| crystal | symmetry | system | theory | remark | work function φ [eV] |
|---|---|---|---|---|---|
| TiAl6 | C2/m | (100) surface, 9.5 Å film | TM | - | 3.94 |
| AuBi | - | slab cut parallel to the (10-10) plane, ca. 12 Å thick | r2SCAN | - | 3.94 |
| Fe2Al (110) surface | I41/amd, #141 | slab thickness = 5.0 Å | r2SCAN | - | 4.13 |
| Zr4NbGa3 (101) surface | I4/mcm, #140 | slab thickness = 4.7 Å | r2SCAN | - | 3.54 |
| Y5RuAg4 | - | slab cut parallel to the (101) plane, approximately 10 Å thick, indexed in the ordered unit cell, with Zn on the outermost Ag sites | rev-vdW-DF2 | - | 3.60 |
| CsMo3Te3 | - | slab cut parallel to the (10-10) plane, ca. 9 Å thick | HLE17 | - | 3.92 |
| Sc4GaC2Bi | P-6m2 | (11-20) surface, 5.0 Å film | HISS | - | 3.44 |
| V4WIr5 | P4/mmm | (110) surface, 5.8 Å film | PBEsol | - | 4.93 |
| YSc2Sb3 (100) surface | I4/mmm, #139 | slab thickness = 8.4 Å | PBEsol | - | 4.09 |
| Au5Cu3 (110) surface | P4/mmm, #123 | slab thickness = 6.0 Å | r2SCAN | - | 4.99 |
| Nb8Ni (110) surface | I4/mmm, #139 | slab thickness = 13.5 Å | PBEsol | - | 4.72 |
| La2AsTe | P4/mmm | (110) surface, 9.4 Å film | HSE06 | doubtful | 2.87 |
| LaCo2Ga5 (010) surface | Immm, #71 | slab thickness = 6.8 Å | r2SCAN | - | 4.17 |
| MoCo2Al (110) surface | P4/mmm, #123 | slab thickness = 9.5 Å | HSE06 | - | 4.55 |
| CaMg2Ir | Cmcm | (001) surface, 12.0 Å film | HSE06 | - | 3.28 |
| Mg3PtPd | - | (001) film, about 9 Å thick ({110} on the underlying tetragonal axes), with Li for the outermost Mg | HSE06 | - | 3.48 |
| UCu2As2 | P-3m1 | (11-20) surface, 6.0 Å film | rVV10 | - | 4.03 |
| Pt2Pd7 (11-20) surface | P-31m, #162 | slab thickness = 9.5 Å | HISS | - | 5.19 |
| WPtAu (100) surface | P4/nmm, #129 | slab thickness = 6.9 Å | PBEsol | - | 4.88 |
| MgNi2In (10-10) surface | P63/mmc, #194 | slab thickness = 3.7 Å | r2SCAN+rVV10 | - | 4.57 |
| AuSn | - | slab cut parallel to the (110) plane, about 15 Å thick, with nickel in place of the outermost gold | PBEsol | - | 4.25 |
| Mg3Hf3Zr (0001) surface | P63/m, #176 | slab thickness = 7.4 Å | PBEsol | - | 4.04 |
| MoPd2 (110) surface | Cmcm, #63 | slab thickness = 8.3 Å | r2SCAN+rVV10 | - | 4.21 |
| Ti4CO5 (100) surface | C2/m, #12 | slab thickness = 18.3 Å | HISS | - | 3.08 |